Simulation summary

[DFT-r2SCAN] Ni6Pt2LaCaB2 (P6/mmm, hexagonal), -1% (0001) biaxial strain: D(E) averaged from about 0.4 eV below to about 0.4 eV above EF = 0.408 states/eV per atom, total energy per atom referenced to zero strain = 2.742 meV per atom, average in-plane stress (tensile positive) = -3.299 GPa
[DFT-PBEsol] PtFe2Mn3 (P3m1, trigonal) (remark: not the ground state; doubtful): mean atomic volume = 11.3 Å³ per atom
[SevenNet-0 (machine-learned potential)] Pt3BaSi (P4/nmm, tetragonal): G_VRH = 27.03 GPa, isotropic Young's modulus in the Voigt–Reuss–Hill (VRH) scheme = 74.44 GPa, elastic constant C11 = 106.7 GPa, elastic constant C12 = 83.21 GPa, elastic constant C13 = 102.6 GPa, elastic constant C33 = 178.2 GPa
[TM] YLiPo2 (R-3m, rhombohedral): harmonic average of the effective mass of holes over crystal directions = 0.266 mₑ
[PET-OMat-S (machine-learned potential)] Ni5PdCo3Fe3 (Pmm2, orthorhombic), at a pressure of 12 GPa: mean atomic volume = 10.5 Å³ per atom
[DFT-r2SCAN] Ni5MoNb6 (Immm, orthorhombic): crystal density = 8.878 g/cm^3, mean nearest-neighbour (NN) spacing = 2.585 Å, a = 4.345 Å, b-axis length = 6.019 Å, unit cell dimension c = 13.54 Å, average Ni-site bond length (8 nearest neighbors) = 2.676 Å
[PET-OMAD-S (machine-learned potential)] PtSbSe (P3m1): softest optical mode frequency at q = 0 (negative if unstable) = 113.1 1/cm
[PBEsol+DMFT] A15 niobium metal: calculated bandgap energy = 0.00 eV [expt.: Nb (Im-3m): band gap 0 eV (a metal, no gap)]
[DFT-PBEsol] thallium(I) nitrite (P3121, trigonal): conduction-band effective mass = 0.99 mₑ
[DFT-r2SCAN] AlHf2 (I4/mmm, tetragonal): bulk modulus = 119 GPa
[DFT-HSE06] WAs2 (C2/m), +0.8% biaxial strain in the (001) plane: D(E) averaged from about 0.2 eV below to about 0.2 eV above EF = 0.285 states/eV per atom
[MACE-MPA-0 (machine-learned potential)] SrAg4Ge3 (P4/mmm), on the lattice of SrZn4Ge3: G_VRH = 22.68 GPa, isotropic Young's modulus in the Voigt–Reuss–Hill (VRH) scheme = 62.99 GPa, elastic constant C11 = 139.5 GPa, elastic constant C12 = 53.61 GPa, elastic constant C13 = 82.53 GPa, elastic constant C33 = 134.0 GPa